DFT results

Sc2GaAlN4 (P4/mmm) | PET-OMat-S+D3(BJ) (machine-learned potential) | bulk modulus 209 GPa
Zr<sub>2</sub>Nb<sub>3</sub>C<sub>2</sub>N<sub>3</sub> (No. 107), +3% biaxial strain parallel to (100) | r2SCAN meta-GGA | density of states within about 0.2 eV of the Fermi level 0.358 states/eV per atom | energy relative to the unstrained cell 31.66 meV/atom | mean in-plane stress, positive in tension 13.98 GPa